First-principles data

NbMo3S2Se6 (space group P-6m2), As substituting for Se (site 3 of 3), 1 in 18 by rev-vdW-DF2 (remark: doubtful: it includes the strain energy of another functional's geometry) → substitution energy 1.4 eV
zinc-blende HgSe (space group F-43m), Cr substituting for Hg, 1 in 16 by r²SCAN → substitution energy -0.2 eV
sillimanite (Al2SiO5) (space group Pnma), Pt substituting for Al (6-fold site), 1 in 8 by r2SCAN+rVV10 → substitution energy 8.8 eV
AgSn2Sb (space group No. 166), Pb dopant on a Sn site, substituted fraction x = 1/14 by r²SCAN → substitution energy -0.1 eV